| Compound | Functional | Remark | Binding energy of the free neutral atom to the sheet (positive if bound) [eV] |
|---|---|---|---|
| an adatom of Mo on free-standing monolayer 2H-MoS2 | HSE06 | the same atoms are lower as another defect; not checked against measurements | 0.64 |